We ran r2SCAN meta-GGA on Rb2TeO2F4 (space group I4/m) (-2.4% [001] uniaxial strain) and found that its lattice constant a is 5.960 Å, its lattice constant c is 9.567 Å, its density is 3.973 g/cm³, its mean distance to the nearest neighbour is 2.132 Å, its shortest distance from O to its first shell of neighbours is 1.805 Å and its longest distance from O to its first shell of neighbours is 1.805 Å.